Simulation summary

Formula  Symmetry  Theory  Remark  K/G  Longitudinal speed of sound [km/s]  Transverse sound velocity [km/s]  v_m [km/s]  Debye temperature (Θ_D) [K]  Minimal lattice thermal conductivity (k_min) [W/m-K]
Ba2Au2SnP (barium gold tin phosphide)  P-6m2, No. 187  DFT (r2SCAN)  metallic, and in good metals electrons carry most of the heat  2.18  3.35  1.78  1.99  193  0.41